{"compound": "gallium nitride (GaN)", "system": "Li atom occupying a Ga lattice site, charge -1, spin 1/2, about C3v symmetry, nucleus: Ga with 4 N at 1.95 to 1.96 Å, 2.97 Å from the atom with the most spin", "method": "DD-PBE0 on HSE06 geometries", "quadrupole coupling eQVzz/h of ⁶⁹Ga [MHz]": 2.37, "net spin on the atom (in its Voronoi cell) [electrons]": -0.003}